Calculated properties

Within r2SCAN+rVV10, the reaction O-[C4H12NSi]* + HfCpCl3 → O-Hf(C5H5)Cl2* + [C4H12NSi]Cl (HfCpCl3 = trichloro(cyclopentadienyl)hafnium) at a full inhibitor layer of bis(dimethylamino)dimethylsilane (bound by SiMe2(NMe2)2 + H* → SiC4H12N* + C2H7N; 2.1 per nm²), less one molecule per cell, on amorphous SiO2 surface bearing 4.1 OH groups per nm² (1.45 nm² cell) (remark: one patch of a glass that a learned potential made; the reference layer relaxed to a lower form; the slab has a lower form) is found to have a q_Bader of the reacting O atom at the transition state of -1.58 e, a q_Bader of the reacting Si atom at the transition state of 2.94 e, a q_Bader of the reacting Hf atom at the transition state of 2.41 e and a q_Bader of the reacting Cl atom at the transition state of -0.71 e.